Calculated properties

Compound	Space group	Case	experimental value	Theory	Remark	Result
C6 Nb1 Ta4 Ti1	Cm	uniaxially strained by -4.5% along [010], zero transverse strain	-	DFT (PBE)	-	mean distance to the nearest neighbour 2.170 Å; shortest distance from C to its first shell of neighbours 2.153 Å; longest distance from C to its first shell of neighbours 2.266 Å
KInTi2O6	I-42m	at 4 GPa	-	PET-OMat-S (machine-learned potential)	-	volume 11.4 Å³ per atom
GaAlCO	P3m1	+2.4% uniaxial strain along [0001]	-	DFT (PBEsol)	-	mean transverse strain -0.479 %
L12 TiRh<sub>3</sub>	-	-	density = 10.51 g/cm³, a = 3.845 Å (AuCu3 type)	DFT (PBEsol)	-	density 10.78 g/cm³; mean distance to the nearest neighbour 2.688 Å; lattice constant a 3.801 Å; mean distance from the Rh site to its 12 nearest neighbours 2.688 Å
F1 Mg2 Sc1 Se3	P-6m2	-	-	PET-OMat-S (machine-learned potential)	-	lowest optical phonon at the zone centre (negative if imaginary) 80.90 cm⁻¹
Al1 Ga1 Se4 Zn1	I-4	-	-	DFT (r2SCAN)	-	lattice constant a 5.568 Å; lattice constant c 10.94 Å; density 4.683 g/cm³; mean distance to the nearest neighbour 2.415 Å
Ag1 In1 Li2	Fm-3m	-	-	rVV10	-	elastic constant C44 33.53 GPa; Poisson's ratio (Hill average) 0.300
HgGeN2	P-6m2	-	-	LAK	doubtful	density of states at the Fermi level 0.380 states/eV per atom; mean Fermi velocity 3.558 10⁵ m/s
Tb12Mn6Pb	Im-3	-	-	DFT (PBE)	-	volume 24.7 Å³ per atom
GaAl3As4	Amm2	+1.2% biaxial strain in the (100) plane	-	GFN1-xTB (tight binding)	-	volume 22.6 Å³ per atom
ScAlN2	P3m1	at 5 GPa	-	GW (G0W0 from PBE)	-	calculated band gap 4.45 eV
Ru2 Si2 Y1	I4/mmm	P = 4 GPa	-	RPBE	-	density of states within about 0.2 eV of the Fermi level 0.527 states/eV per atom